Si-O bond breaking by the HF/H3O⁺ pair in the water-solvated Si(CH3)2(OH)-OSi(OH)3 cluster model of a low-dielectric-constant organosilicate, explicit solvation by 3 extra waters, 1 molar etchant in preassociated form, direct channel, not via an adduct
functional: ωB97M-V/SMD//B3LYP-D4
remark: this method missed its lab check
electronic energy change on forming the reactant complex from the isolated reactants: -61.1 kJ mol⁻¹
electronic energy of the transition state relative to the separated reactants (Si-F forms, Si-O breaks and 3 H transfers): 11.2 kJ/mol
electronic energy of the exit-channel complex relative to the separated-reactant asymptote: -71.2 kJ mol⁻¹

aqueous conversion of [FeCl3(H2O)2]⁻ (trigonal bipyramidal, quintet) to [FeCl3(H2O)3]⁻ (octahedral, quintet), water gained or lost referenced to the liquid
functional: ωB97M-V/SMD//B3LYP-D4 with no outer waters
remark: not checked against measurements
change in standard Gibbs free energy at 25 °C: 17.7 kJ mol⁻¹